Simulation summary

| Crystal | Symmetry | Functional | Remark | Formation enthalpy [eV/atom] |
|---|---|---|---|---|
| AuS₂I | C222₁ | r2SCAN+D3(BJ) | - | -0.15 |
| Fe₁₀CoPt | P1̄ | r2SCAN | - | -0.13 |
| RaSr4O5 | C2/m | mBEEF | doubtful: it includes the strain energy of another functional's geometry | -2.88 |
| Li₂MgI₄ | P1̄ | HSE06 | - | -1.31 |